{"compound": "methyl-functionalized amorphous SiO2 (model of SiOCH) with 2.8 Si-CH3/nm² and 1.4 OH/nm²", "system": "benzotriazole adsorbed, 1.45 nm² cell", "method": "r2SCAN+rVV10", "remark": "not checked against measurements; one patch of a glass that a learned potential made; the slab may have a lower form", "adsorption energy for molecular (undissociated) adsorption, negative if favorable [eV]": -0.94}